Within DFT-r2SCAN, FrLi2Al6Sb3Te6 [P-4m2] is found to have an average volume per atom of 31.6 Å3/atom. Bi2Cu4Sb2O4S5 [I4/mmm] was studied in r²SCAN+rVV10, where its average volume per atom equals 16.3 Å3/atom. Sr3Sc2O5F2 [I4/mmm] was studied in DFT-HSE06, where its average volume per atom equals 14.6 Å3/atom. YMgSi2Te6 [R3] was studied in r²SCAN+rVV10, where its average volume per atom equals 30.9 Å3/atom.